Simulation summary

With r2SCAN, we obtain for MgPdPtCu (space group Pmmm) a D(E_F) of 0.36 per eV per atom. Calculations on Ti₂MnRh₃ (space group Cmmm) with r2SCAN yield a D(E_F) of 0.50 per eV per atom. Calculations on Sr₃BiO₆ (space group P2₁/c) with r2SCAN yield a D(E_F) of 0.38 per eV per atom. With r2SCAN, we obtain for CrMnCo₂ (space group P4/mmm) a D(E_F) of 0.90 per eV per atom. With r2SCAN, we obtain for TaNbMo₃ (space group C2/m) a D(E_F) of 0.50 per eV per atom. Calculations on La₆Sb₂AsTe₃ (space group C2/m) with r2SCAN+rVV10 yield a D(E_F) of 0.43 per eV per atom. With r2SCAN+rVV10, we obtain for Cs₃Ag₂HgCl₉ (space group P3̄m1) a D(E_F) of 0.22 per eV per atom. Calculations on Mg₂RhZn₆ (space group P3̄m1) with r2SCAN yield a D(E_F) of 0.31 per eV per atom. With r2SCAN, we obtain for Ca₂MgIr₄Ge₃ (space group P4̄m2) a D(E_F) of 0.34 per eV per atom. With r2SCAN+rVV10, we obtain for Pd3VTe4 (space group R3m) a D(E_F) of 0.43 per eV per atom. With r2SCAN, we obtain for MgRh₂Zn₈ (space group C2/m) a D(E_F) of 0.28 per eV per atom. With r2SCAN+rVV10, we obtain for Hg₂UF₆ (space group P3̄1m) a D(E_F) of 0.28 per eV per atom. Calculations on V₃WCr₂ (space group P4/mmm) with r2SCAN yield a D(E_F) of 0.82 per eV per atom. With r2SCAN, we obtain for ScCoGe (space group P4/nmm) a D(E_F) of 0.35 per eV per atom. Calculations on Sr₂GaZrS₅ (space group Cmc2₁) with r2SCAN yield a D(E_F) of 0.22 per eV per atom. Calculations on Sc₈AsSe₄S₃ (space group R3̄m) with r2SCAN yield a D(E_F) of 0.50 per eV per atom.